DFT results

crystal, space group, method, remark, result
InMg₂PSe₂, Imm2, r²SCAN+rVV10, -, density 3.74 g/cm³; energy above competing phases 94 meV/atom; cohesive energy 3.54 eV/atom
Pr-Mg-Ni compound Pr₄MgNi, F4̄3m, DFT-r2SCAN, 4f moments left out, net magnetic moment 0.00 μB per atom
Rh5IrSe8, P2/m, DFT-r2SCAN, -, formation energy -0.47 eV per atom
GaAlB₂O₆, P2/c, DFT-r2SCAN, -, net magnetic moment 0.00 μB per atom